Calculated properties

At the PBEsol level, Na3GaP2O8 (C2/m, no. 12) shows a total (electronic + ionic) dielectric constant of 12.
According to r²SCAN, ordered SrSe0.8Te0.2 (Immm, no. 71) (under uniaxial strain of +2.4% in the [001] direction) has a total (electronic + ionic) dielectric constant of 11.
According to PBEsol, CaSiTeO6 (P-6c2) has a total (electronic + ionic) dielectric constant of 9.
According to r²SCAN, reidite (ZrSiO4) (I41/a) has a total (electronic + ionic) dielectric constant of 15. As measured, ZrSiO4 (phase not stated) has a static permittivity of 12 (293 K).
At the PBEsol level, KCaI2Br (P1, no. 1) (+1% biaxial strain parallel to (001)) shows a total (electronic + ionic) dielectric constant of 6.
According to PBEsol, KScCdF6 (P312, no. 149) has a total (electronic + ionic) dielectric constant of 6.
At the PBEsol level, CdSnO3 (P21/m) (-0.75% uniaxial strain along [010]) (remark: doubtful) shows a total (electronic + ionic) dielectric constant of 10.
According to PBEsol, GaAlB3N5 (R3m, no. 160) (+0.75% biaxial strain parallel to (0001)) has a total (electronic + ionic) dielectric constant of 10.
At the PBEsol level, Be2ZnCdS4 (Pm) shows a total (electronic + ionic) dielectric constant of 9.
At the PBEsol level, Cs2PbCl2At2 (I4/mmm, no. 139) (under uniaxial strain of -2% in the [110] direction) shows a total (electronic + ionic) dielectric constant of 11.
According to r²SCAN, m-lanthanum niobate ((010) in-plane biaxial strain of +2%, no out-of-plane cell relaxation) has a total (electronic + ionic) dielectric constant of 22. Experiment gives unstrained LaNbO4 (C2/c) a static permittivity of 19.3 (ceramic, microwave frequency).
According to PBEsol, FrCsAgInCl6 (F-43m, no. 216) (remark: doubtful) has a total (electronic + ionic) dielectric constant of 10.